LDA on r2SCAN+rVV10 geometries predicts that a free-standing (111) film of 5 cation layers cut from polar orthorhombic (Pca21) HfO2 (polar axis c, bare) (remark: not checked against measurements) has an energy of the parent bulk crystal relative to the bulk monoclinic (P21/c) phase of 48.6 meV per cation and an E_vac at the face with positive polarisation charge referenced to E_vac at the face with negative polarisation charge of -2.02 eV.
r2SCAN-D4//PBE0-D3(BJ) predicts that the gas-phase reaction TaH5 + HF → TaH4F + H2 has a heat of reaction at 298 K (ΔH, negative if exothermic) of -231.4 kJ mol⁻¹.
ωB97M-V//r2SCAN+rVV10 predicts that the ligand transfer F* + BCl3 → Cl* + BFCl2, which hands Cl to a top Al atom (originally bonded to 3 O and 3 F; already with 1 Cl in place of as many F) on fluorinated α-Al2O3(0001), with 15.3 F per nm² (1.37 nm² cell) (remark: not checked against measurements; a surface atom is also pulled from its site) has a reaction energy from the separated reactants to the adsorbed products, before desorption of 1.74 eV.
DFT (LDA) predicts that polar orthorhombic (Pca21) Hf0.5Zr0.5O2 with Mg on 3.12% of the cation sites and compensating vacancies on 1.56% of the O sites ((001)-oriented film, ε = -3% (biaxial), one Zr16Hf15MgO63 special quasirandom structure, monodomain, x1 along the long cell axis, x3 along P referenced to fluorite) (remark: not checked against measurements; functionals disagree widely) has an e33 piezoelectric coefficient of -0.40 C/m2.
rev-vdW-DF2//r2SCAN+rVV10 predicts that a full inhibitor layer of (dimethylamino)trimethylsilane (bound by SiMe3(NMe2) + H* → SiC3H9* + C2H7N) on amorphous WO3 with 4.1 × 10¹⁴ OH/cm² (model of W native oxide) (2.7 molecules per nm² in a 1.46 nm² surface cell) (remark: r2SCAN+rVV10 missed its lab check on layers' densities and losses; one patch of a glass that a learned potential made; sensitive to the site) has a reaction energy per molecule, averaged over the layer of -0.87 eV and a ΔE for re-adding the most weakly bound molecule to the layer of -0.44 eV.
LAK on r2SCAN geometries gives an O atom (bonded to 1 In, 1 Ga and 2 Zn; 2.58 Å from the defect) at an O vacancy holding one H (charge -1; as H on metal; the missing O was bonded to 1 In, 1 Ga and 2 Zn; nearest metals Ga at 2.0 Å, In at 2.1 Å, Zn at 2.3 Å, Zn at 2.4 Å and In at 3.6 Å) in InGaZnO4 in the amorphous phase (remark: such values missed their lab check; a learned potential made the glass; it may ionize in a larger cell; metals trap two of the electrons, and in HSE06 such forms are almost never as stable as charge +1) a ¹⁷O QCC (C_Q) of 2.64 MHz.
RPBE gives the Ru monomer on W(110) with a quarter of the first-layer atoms replaced by Al (remark: not checked against measurements; the added element's arrangement is assumed) a minimum activation energy for surface diffusion by hopping of 1.130 eV.
r2SCAN+rVV10//rev-vdW-DF2 gives the reaction CH3CH(CH3)NC(CH3)NC(CH2)CH2* + O* → CH3CH(CH2)NC(CH3)NC(CH2)CH2* + OH* on Cu(111) (remark: the same calculation in rev-vdW-DF2 missed its lab check) a transition-state energy relative to the separately adsorbed reactants of 1.22 eV.